DFT results

When HgAg₂SiSe₂S₂ [No. 5] is calculated with HSE06, the theoretical bandgap is 1.3 eV.

We ran DD-r2SCANH with spin-orbit coupling on corundum-type Mg4Ta2O9 [P-3c1] and found that its theoretical bandgap is 7.3 eV.

We ran r2SCAN on Be₂Hf [No. 191] and found that its theoretical bandgap is 0.0 eV.

When Ag₆LiF₁₂ [No. 2] is calculated with HSE06, the theoretical bandgap is 0.6 eV.

When NdCuTe2 [P21/c] is calculated with HSE06 (remark: 4f levels left out), the theoretical bandgap is 1.2 eV.

When CsEr2Cu3Se5 [Cmcm] is calculated with HSEsol (remark: 4f levels left out), the theoretical bandgap is 2.0 eV.

When YAlO3 [Pnma] is calculated with DD-r2SCANH with spin-orbit coupling, the theoretical bandgap is 8.6 eV.

We ran r2SCAN on In₃MgSc₅ [No. 193] and found that its theoretical bandgap is 0.0 eV.